{"compound": "4H-SiC", "space_group": "P63mc", "system": "N on C's site, 4H polytype, charge +1, on the C site with 4 Si at 1.88 to 1.90 Å, atom: C with 4 Si at 1.86 to 1.91 Å, 3.1 Å from the defect", "method": "HSE06 ΔSCF on r2SCAN geometries", "remark": "such values missed their lab check", "C 1s binding energy shift with respect to the corresponding site in the pristine bulk [eV]": 0.51, "C 1s binding energy minus its site-averaged value in the defect-free lattice [eV]": 0.53}
{"compound": "acetic acid adsorbed on Si(100)-(2×1), with one Cl on each dimer atom", "system": "molecular adsorbate, areal density 0.85 nm⁻²", "method": "ωB97M-V//r2SCAN+rVV10", "remark": "not checked against measurements", "adsorption energy E_ads (negative = exothermic) [eV]": -0.39}
{"compound": "gaseous ScCl2(NCO)", "system": "name: dichloro(isocyanato)scandium", "method": "ωB97X-D3(BJ)", "energy of zero-point vibrations [eV]": 0.428, "smallest harmonic wavenumber [cm^-1]": 31, "maximum harmonic vibrational wavenumber [cm^-1]": 2326}
{"compound": "amorphous HfO2 with F (rearranged, 1.7 HF adsorbed per nm²)", "system": "reaction HF(g) → HF(surface, split or whole), surface area of 1.20 nm² per cell", "method": "r2SCAN+rVV10", "remark": "not checked against measurements; a rebuilt layer, which a real surface needn't reach; one patch of a glass that a learned potential made", "average ΔE of reaction over the coverage range from zero to the present coverage [eV]": -1.41, "mean differential reaction energy over the coverage step from 0.8 per nm² to this coverage [eV]": -1.39}
{"compound": "Si dangling bond backed by two C and one N near the nitrided SiO2/4H-SiC(11-20) interface", "system": "0.6 Å into the 4H-SiC from interface 1, total charge 0, reaction: Si• + NH3 → Si-NH2 + H", "method": "RPBE", "remark": "one path at one site in one model; the bonds that change differ from those named; not checked against measurements", "ΔEIS vs. DB⁰ + NH3(g) [eV]": 0.06, "transition-state energy relative to the isolated neutral dangling bond and gas-phase NH3 [eV]": 1.40, "formation energy of the final state from the neutral dangling bond and gas-phase NH3 [eV]": 1.39}
{"compound": "CH2CC* + O* -> CHCC* + OH* on Ru (0001)", "method": "r2SCAN+rVV10//rev-vdW-DF2", "remark": "the same calculation in rev-vdW-DF2 missed its lab check", "activation energy Ea (reference: reactants adsorbed separately) [eV]": 1.89}
{"compound": "cyclo[C(CHCH)CCHCHCH](ads) + O(ads) → cyclo[C(CCH)CCHCHCH](ads) + OH(ads) on Rh(211)", "method": "rev-vdW-DF2", "remark": "this method missed its lab check", "activation energy Ea (reference: reactants adsorbed separately) [eV]": 1.36}
{"compound": "gas-phase ion-pair formation e⁻ + LaMe3 → LaMe2⁺ + CH3⁻ + e⁻", "method": "PBE0-D3(BJ)//ωB97X-D3(BJ)", "remark": "not checked against measurements", "thermochemical threshold at 0 K [eV]": 7.92}